DFT results

According to HSE06 on r²SCAN geometries, a Zn atom (bonded to 5 O; 3.54 Å from the defect) at an O vacancy (charge +2; the missing O was bonded to 2 In, 1 Ga and 1 Zn; nearest metals Ga at 1.6 Å, Zn at 1.9 Å, In at 2.5 Å, In at 2.7 Å and In at 3.3 Å) in amorphous In-Ga-Zn oxide (In:Ga:Zn = 2:1:2) (remark: such values missed their lab check; a learned potential made the glass; includes a lasting rearrangement of the glass) has a nuclear quadrupole coupling constant C_Q of ⁶⁷Zn of -8.9 MHz.

According to HSE06 on r²SCAN geometries, an O atom (bonded to 1 Ga and 3 Zn at 1.84 to 2.14 Å) (the lower in coupling of 2 such) in a-GaZnO (Ga:Zn = 1:5) (melt-quench model no. 3, without defects) (remark: such values missed their lab check; a learned potential made the glass; the sign means little, as η is near 1) has a ¹⁷O quadrupole coupling C_Q (eQV_zz/h) of -2.53 MHz.

At the r²SCAN with half a core hole level, an O atom (of a hydroxyl; neighbours Zn at 2.00 Å (which has 4 O), In at 2.26 Å (5 O), In at 2.40 Å (5 O); H at 0.983 Å; 0.98 Å from the defect) at interstitial H (charge +1; as a hydroxyl; nearest metals Zn at 2.6 Å, In at 2.7 Å, In at 3.0 Å, In at 3.0 Å and In at 3.0 Å) in a-In–Ga–Zn–O with cation ratio In:Ga:Zn = 2:1:1 (spectral broadening 1 eV, measured ZnO peak used as the energy calibration standard) (remark: not checked against measurements; a learned potential made the glass; includes a lasting rearrangement of the glass) shows a σ_peak (O K-edge absorption, 1st of 2 peaks) of 1.23 Mb and an O K-edge absorption cross section at the 2nd of 2 peaks of 0.54 Mb.

According to ωB97X-D3(BJ), the RuCl4·(CH3)2NNH2 adduct preceding gas-phase protolysis to Ru(CH3N(CH3)NH)Cl3 and HCl (singlet state) has a r(H–Cl) for the bond made in the reaction of 2.54 Å and a Mayer bond order for the hydrogen–chlorine bond established in the course of the reaction of 0.04.

At the r²SCAN+rVV10//rev-vdW-DF2 level, CH3F adsorbed on Al/Cu-terminated η2-CuAl(001) (axes b < c < a) (remark: the same calculation in rev-vdW-DF2 missed its lab check) shows an adsorption energy, with more negative values meaning stronger binding of -0.47 eV and a formation energy relative to CH4(g), HF(g) and H2(g) of 0.74 eV.

According to DFT-PBEsol, an adsorbed W2 cluster on fully H-capped 4H-SiC(0001) (one Si–H bond per top-layer Si) (putative global minimum, including any reaction with the surface) (remark: the same calculation in r2SCAN+rVV10 missed its lab check; it reacts with the surface, and a lower structure may well be missing) has an E_b/n relative to isolated adatoms (positive = attractive) of 1.35 eV.

According to RPBE, Ru-doped Σ7 (111) twist grain boundary in fcc Cu (areal solute density 0.86 atoms/nm²) (remark: the same calculation in r2SCAN missed its lab check; the solute's site lies off the boundary plane) has an energy change on moving the solute from its most stable bulk Cu site to the most stable segregation site (negative if bound) of 0.04 eV.

At the LAK on r²SCAN geometries level, an O atom (bonded to 3 Ga; 3.75 Å from the defect) at interstitial H (charge -1; as H on metal; nearest metals Ga at 1.6 Å, Ga at 2.3 Å, Ga at 3.0 Å, Ga at 3.1 Å and Ga at 3.2 Å) in amorphous Ga2O3 (remark: such values missed their lab check; a learned potential made the glass; usually not the lowest form at this charge) shows a ¹⁷O quadrupole coupling C_Q (eQV_zz/h) of 4.66 MHz.

At the HSE06 on r²SCAN geometries level, an O atom (bonded to 3 Zn; 3.46 Å from the defect) at an O vacancy (charge +2; the missing O was bonded to 1 Ga and 3 Zn; nearest metals Zn at 2.3 Å, Zn at 2.8 Å, Zn at 3.3 Å, Zn at 3.3 Å and Zn at 3.6 Å) in a-GaZnO (Ga:Zn = 1:2) (remark: such values missed their lab check; a learned potential made the glass; includes a lasting rearrangement of the glass) shows a ¹⁷O quadrupole coupling C_Q (eQV_zz/h) of 5.24 MHz.

At the DFT-PBEsol level, Nb diffusion along the Σ17 (530)[001] symmetric tilt grain boundary in bcc Mo (remark: the same calculation in r2SCAN missed its lab check) shows an energy penalty for substitutional occupancy by Nb relative to its most stable state there of 0.00 eV, an excess energy of the Nb_Mo–V_Mo defect complex over the most favorable Nb state there of 1.30 eV and an E(Nb interstitial or interstitialcy) − E(most stable Nb state there) of 1.63 eV.

According to HSE06 on r²SCAN geometries, an O atom (bonded to 1 Ga and 2 Zn; 2.69 Å from the defect) at an O vacancy with one H 4.0 Å away (charge -1; as H on metal; the missing O was bonded to 2 Ga and 2 Zn; the metals nearest to the vacant site are Ga at 1.3 Å, Zn at 1.8 Å, Zn at 2.0 Å, Zn at 3.1 Å and Ga at 3.6 Å) in a-In–Ga–Zn–O with cation ratio In:Ga:Zn = 1:3:6 (remark: such values missed their lab check; a learned potential made the glass; metals trap two of the electrons, and in HSE06 such forms are almost never as stable as charge +1; includes a lasting rearrangement of the glass) has a ¹⁷O quadrupole coupling C_Q (eQV_zz/h) of 5.77 MHz.

According to DFT (LDA), ZrO2:(La,V) in the polar Pca2₁ phase, on 9.38% and 9.38% of cation sites respectively (cell relaxed to zero stress, single Zr26La3V3O64 SQS, all units switched together through Pbcm, oxygen penetrating the cation planes) (remark: not checked against measurements; the polar phase is strongly distorted) has a ferroelectric switching energy barrier of 83.2 meV per formula unit, a relative energy of the reversed state (initial state = 0, dopants not redistributed) of 16.7 meV per formula unit and a ½ΔP on switching, c-axis component of 78.5 μC/cm².